Simulation summary

amorphous SiO<sub>2</sub> after drying, with exposed, strained Si and a free OH coverage of 1.4 per nm², reaction [C6H6N]* + Ru(tmm)(CO)3 → [C6H6N]Ru(tmm)(CO)2* + CO (Ru(tmm)(CO)3 = tricarbonyl(trimethylenemethane)ruthenium) at a full inhibitor layer of aniline (bound by aniline → C6H6N* + H*; 1.4 per nm²), less one molecule per cell,, surface cell area 1.45 nm², p = 10 Pa by transition-state theory on ωB97M-V//r2SCAN+rVV10 (remark: not checked against measurements; an unconfirmed saddle; one patch of a glass that a learned potential made; the separated products may be too high; the slab has a lower form; with estimated vibrations) -> log10 of the site-normalized net reaction rate in s⁻¹ at 150 °C, with competing channels neglected -15.9, log10 of the site-normalized net reaction rate in s⁻¹ at 250 °C, with competing channels neglected -13.1, log10 of the site-normalized net reaction rate in s⁻¹ at 350 °C, with competing channels neglected -11.1
amorphous Si<sub>3</sub>N<sub>4</sub> with surface densities of 4.3 NH<sub>2</sub> and 4.3 NH per nm², reaction [C5H7O2]* + Hf(NEtMe)4 → NEtMe* + [C5H7O2]Hf(NEtMe)3 (Hf(NEtMe)4 = tetrakis(ethylmethylamido)hafnium) at a full inhibitor layer of acetylacetone (enol) (bound by Hacac + NH2* → C5H7O2* + NH3; 3.4 per nm²), surface cell area 1.16 nm², p = 10 Pa by transition-state theory on HSE06-D3(BJ)//r2SCAN+rVV10 (remark: not checked against measurements; from a constrained structure, not a true saddle; its edge-sharing tetrahedra may be unusually reactive; one patch of a glass that a learned potential made; other bonds change too; the final products' energy is unknown; the slab has a lower form; with estimated vibrations) -> log10 of the site-normalized net reaction rate in s⁻¹ at 150 °C, with competing channels neglected -70.8, log10 of the site-normalized net reaction rate in s⁻¹ at 250 °C, with competing channels neglected -58.2, log10 of the site-normalized net reaction rate in s⁻¹ at 350 °C, with competing channels neglected -49.7